- MgCdSi2P4 (space group I-4): HSE06 calculated least direct gap 2.11 eV, calculated band gap with spin-orbit coupling 2.11 eV